Calculated properties

According to RPBE, an ordered alloy with tin at a site fraction x = 1/16 on the carbon sublattice of carbon (Fd-3m, cubic) (neutral C₁₅Sn supercell, space group F-43m, uniaxial tension along [111], all other stress components relaxed) (remark: not checked against measurements; the pure host may fail in another way; earlier instabilities weren't tested) has a change in ideal tensile strength relative to the pure host of -81.7 %.

According to r2SCAN, an ordered alloy with C on 1 of 8 N sites in AlN (P63mc) (wurtzite structure, neutral Al8N7C cell of symmetry Cm, in tension along [0001], other stresses relaxed) (remark: not checked against measurements; the pure host may fail in another way; the functionals may not fail in the same way; the cell distorts with no load, and only one orientation of that was followed; earlier instabilities weren't tested) has a change in ideal tensile strength relative to the pure host of -81.4 %.